DFT results

Q: What does r2SCAN meta-GGA give for AmPN3 in C222_1?
A: The Fermi-level density of states g(EF) in the presence of SOC is 0.09 per eV per atom.

Task: estimate the r2SCAN meta-GGA result for PtSe2 (platinum diselenide) in Cmcm.
Answer: Fermi-level density of states g(EF) in the presence of SOC 0.31 per eV per atom

Q: What does r2SCAN meta-GGA give for Co2PdPt6 in C2/m?
A: The Fermi-level density of states g(EF) in the presence of SOC is 0.92 per eV per atom.

Task: estimate the r²SCAN+U result for FeSnIrO6 in P-31c.
Answer: Fermi-level density of states g(EF) in the presence of SOC 0.15 per eV per atom

Task: estimate the r²SCAN+rVV10 result for KIr2O2Cl6 in Immm.
Answer: Fermi-level density of states g(EF) in the presence of SOC 0.20 per eV per atom and cohesive energy with SOC 3.59 eV atom⁻¹

Task: estimate the r2SCAN meta-GGA result for TiW in I4/mmm.
Answer: Fermi-level density of states g(EF) in the presence of SOC 1.26 per eV per atom and cohesive energy with SOC 6.10 eV atom⁻¹

Task: estimate the r2SCAN meta-GGA result for La4Ni2Au in Cc.
Answer: Fermi-level density of states g(EF) in the presence of SOC 0.86 per eV per atom

Task: estimate the r2SCAN meta-GGA result for CaScAgAu in P4mm.
Answer: Fermi-level density of states g(EF) in the presence of SOC 0.63 per eV per atom

Task: estimate the r²SCAN+rVV10 result for La4BiAs2Te in P2/m.
Answer: Fermi-level density of states g(EF) in the presence of SOC 0.31 per eV per atom

Q: What does r2SCAN meta-GGA give for Hf10AgSb5 in I422?
A: The Fermi-level density of states g(EF) in the presence of SOC is 0.50 per eV per atom.

Q: What does r2SCAN meta-GGA give for Pt3AuB in R-3m?
A: The Fermi-level density of states g(EF) in the presence of SOC is 0.34 per eV per atom.

Task: estimate the r²SCAN+rVV10 result for Zr4SnTe5 in C2/m.
Answer: Fermi-level density of states g(EF) in the presence of SOC 0.44 per eV per atom

Q: What does r2SCAN meta-GGA give for Sr3PtIn3 in C2/m?
A: The Fermi-level density of states g(EF) in the presence of SOC is 0.58 per eV per atom.

Task: estimate the r2SCAN meta-GGA result for TaFeRh2 in P4/mmm.
Answer: Fermi-level density of states g(EF) in the presence of SOC 0.42 per eV per atom and cohesive energy with SOC 6.12 eV atom⁻¹

Q: What does r2SCAN meta-GGA give for IrPd3In4 in P4/mmm?
A: The Fermi-level density of states g(EF) in the presence of SOC is 0.29 per eV per atom.

Task: estimate the r2SCAN meta-GGA result for Ba6Au3O in Cmc21.
Answer: Fermi-level density of states g(EF) in the presence of SOC 0.73 per eV per atom